Simulation summary

Crystal; Space group; System; Functional; Remark; Result
orthorhombic WCoSi; Pnma, No. 62; -; r2SCAN; -; "modulus of rigidity (G) 134 GPa; Young's modulus E 346 GPa"
rhombohedral Mn3CoSi4 (11-23); R3, No. 146; -; r2SCAN; -; surface formation energy 1.82 J/m^2
monoclinic AlV3O9; C2/c, No. 15; -; r2SCAN; -; total magnetic moment per atom 0.00 μ_B/atom
YGa6; P4/nbm; -; r2SCAN; -; formation energy per atom -0.35 eV atom⁻¹
triclinic Ti4Ir3; P-1, No. 2; -; r2SCAN; -; "net transport spin polarization along the majority-spin direction 0.00 %; smallest principal plasma frequency 2.40 eV; maximum plasma frequency over all directions 2.81 eV; ρ_0λ 22.1 10⁻¹⁶ Ω m²; minimum ρλ over the transport axes 19.5 10⁻¹⁶ Ω m²; worst-axis ρλ product 24.6 10⁻¹⁶ Ω m²"
tetragonal ordered HgGe0.5Si0.5P2 (110); I-4, No. 82; -; r2SCAN; -; surface formation energy 0.83 J/m^2
orthorhombic Y7In3N2; Cmmm, No. 65; -; r2SCAN; -; total magnetic moment per atom 0.00 μ_B/atom
monoclinic Hf3C2O; C2/m, No. 12; -; r2SCAN+rVV10, for the best-conducting or the mean polarisation; above a zero of ε1 at 2.56 eV that is too damped to count; lowest plasmon energy ħω_p (highest-conductivity or averaged polarization) 19.80 eV
I-Cu2WS4; I-42m, No. 121; -; a thermal average over PBEsol's bands (fitted to HSE06's, with spin-orbit coupling); -; electron conductivity effective mass (HSE06) 1.896 m_e
hexagonal Li2Pd; P6/mmm, No. 191; -; r2SCAN+rVV10; -; "density ρ 4.88 g/cm³; signed distance to the hull of all other phases (positive above) -22 meV atom⁻¹; cohesive energy per atom 2.87 eV atom⁻¹; electronic DOS g(E_F) 0.23 per eV per atom"
orthorhombic RbCu2TaTe4; Ama2, No. 40; -; HSE06; -; computed direct gap E_g^dir 1.79 eV
CrVO4-type FeVO4; -; gap: HSE06, wavelength: 193, thickness: 500; r2SCAN+U with independent particles and HSE06's gap; -; "polarization-dependent absorption edge shift 0.04 eV; α(193 nm) 89.70 per μm; photovoltaic efficiency limit for an absorber thickness of 500 nm 1.0 %; ε_∞ (IPA) 4.93; Abbe number 14.7"
RbSr2BiO5; Immm; -; Meep, on r2SCAN with the gap of HSE06; -; "wire-grid polarization extinction ratio (PER) at 248 nm 5.3 dB; transmittance of the wire-grid polarizer at 248 nm 73 %"
cubic pyrochlore Y2Ge2O7; -; -; DD-r2SCANH with spin-orbit coupling; -; computed VBM–CBM gap 6.39 eV
cubic Ho4RhTl (111); F-43m, No. 216; -; r2SCAN; -; surface formation energy 1.10 J/m^2
Sr2ZnGe2O7; P-421m; -; AMSET without the carriers' screening of phonons (r2SCAN's bands fitted to HSE06's, with spin-orbit coupling); -; "n-type carrier mobility at 900 K computed with AMSET 6 cm² V⁻¹ s⁻¹; n-type PF_max at 900 K calculated with AMSET 1.9 μW/(cm K²); Seebeck coefficient calculated with AMSET at 900 K and an electron concentration of 10¹⁹ cm⁻³ -317 uV/K; peak n-type ZT at 900 K with an assumed lattice thermal conductivity 0.14; second-best-axis μ_n at 900 K computed with AMSET 6 cm² V⁻¹ s⁻¹; polar optical phonon scattering rate of electrons in the pure crystal at 900 K 675.1 per ps"
AgZn3InS5; P1; -; r2SCAN; -; LTC in the direction of easiest heat flow at 300 K from the phonon Boltzmann equation at the r2SCAN level 4.24 W m⁻¹ K⁻¹
triclinic CuV6O15; P1, No. 1; -; r2SCAN+U; -; formation energy per atom -2.20 eV atom⁻¹
monoclinic Sc3ZrO; Cm, No. 8; -; r2SCAN, from the optical spectrum; -; Drude plasma energy ħω_p 0.98 eV
Er5Ni3Al3Ge4; Pmmn; -; r2SCAN, from the optical spectrum; -; Drude plasma energy ħω_p 1.48 eV
monoclinic ordered AgInTe1.5Se0.5; C2, No. 5; -; r2SCAN+rVV10; -; "density ρ 5.90 g/cm³; signed distance to the hull of all other phases (positive above) 6 meV atom⁻¹; cohesive energy per atom 3.09 eV atom⁻¹"
trigonal InSbSe; P-3m1, No. 164; -; HSE06; -; computed direct gap E_g^dir 0.43 eV
rhombohedral TlZn3GaO6 (01-12); R3m, No. 160; -; r2SCAN; may be polar; surface formation energy 1.14 J/m^2
W2N3; Cm; -; r2SCAN; -; bulk modulus 287 GPa